HSE06+D3(BJ) run on 1T-S2Ta (space group P-3m1), -2.25% uniaxial strain along [11-20], other dimensions held finished: electronic DOS in a window of about ±0.2 eV centered on the Fermi energy = 0.372 states/eV per atom, average Fermi velocity = 6.940 10⁵ m/s
DFT (LDA) run on AlSn (space group P-6m2), on the lattice of InSn finished: electronic DOS in a window of about ±0.2 eV centered on the Fermi energy = 0.602 states/eV per atom
DFT-r2SCAN run on In3Ir2RhZr3 (space group P-62m), on the lattice of Zr3Ir2RhAl3 finished: electronic DOS in a window of about ±0.2 eV centered on the Fermi energy = 0.477 states/eV per atom
DFT (LDA) run on BeCu2GeSe4 (space group I-42m) finished: electronic DOS in a window of about ±0.2 eV centered on the Fermi energy = 0.099 states/eV per atom
DFT-PBEsol run on CoRuTa (space group P63/mmc) (remark: doubtful: the average over energy may be far from the value at the Fermi level itself, and can even change the other way) finished: electronic DOS in a window of about ±0.2 eV centered on the Fermi energy = 0.661 states/eV per atom
WC run on ordered Nb0.75Ta0.25Ti (space group P4/mmm) finished: electronic DOS in a window of about ±0.2 eV centered on the Fermi energy = 1.974 states/eV per atom
SOGGA11 run on Fe5Ir (space group Amm2) (remark: doubtful: the cell isn't fully relaxed) finished: electronic DOS in a window of about ±0.2 eV centered on the Fermi energy = 1.423 states/eV per atom, maximum atom-resolved spin moment = 0.126 Bohr magnetons
r²SCAN+D3(BJ) run on GaHfZn (space group P63/mmc), on the lattice of TiZnGa finished: electronic DOS in a window of about ±0.2 eV centered on the Fermi energy = 0.257 states/eV per atom